| crystal | space group | case | functional | remark | quadrupole coupling constant e²qQ/h of ⁷⁵As [MHz] | ∫(ρ↑ − ρ↓) dV over the atom's Voronoi cell [electrons] |
|---|---|---|---|---|---|---|
| zinc-blende gallium arsenide | F-43m | Ga-site Pt, charge +1, spin 1, about Cs symmetry, nucleus: As with 4 Ga at 2.45 to 2.46 Å, 6.18 Å from the atom with the most spin | PBEsol on HSE06 geometries | the ground state is unsure; sensitive to the k-mesh | 15.8 | 0.024 |